First-principles data

| compound | space group | method | remark | mean high-frequency relative permittivity | directionally averaged long-wavelength refractive index |
|---|---|---|---|---|---|
| Rb₂K₂Sr₃CaBi₄ | No. 42 | GGA-PBEsol | doubtful | 7.154 | 2.675 |
| Al₅P₃Se₃ | No. 25 | GGA-PBEsol | doubtful | 7.356 | 2.712 |